Computed values

AuBiCuSn (No. 10), -0.8% axial strain in the [010] direction by GGA-PBE → density of states within about 0.2 eV of the Fermi level 0.407 states/eV per atom, energy relative to the unstrained cell 0.301 meV/atom
TiCo2Ni (P4/mmm), -1.6% biaxial strain in the (100) plane by GGA-PBEsol → density of states within about 0.2 eV of the Fermi level 0.990 states/eV per atom, mean Fermi velocity 2.329 10⁵ m/s, spin polarisation near the Fermi level -43.73 %, largest spin moment on one atom 0.874 μB, energy relative to the unstrained cell 5.484 meV/atom, mean in-plane stress, positive in tension -4.652 GPa
Co$_{2}$MoRu$_{4}$W (No. 187), +2% (0001) biaxial strain by TPSS → density of states within about 0.2 eV of the Fermi level 1.133 states/eV per atom, spin polarisation near the Fermi level -4.26 %, largest spin moment on one atom 1.458 μB
NbTa$_{5}$ (No. 10) by r2SCAN+rVV10 → density of states within about 0.2 eV of the Fermi level 1.243 states/eV per atom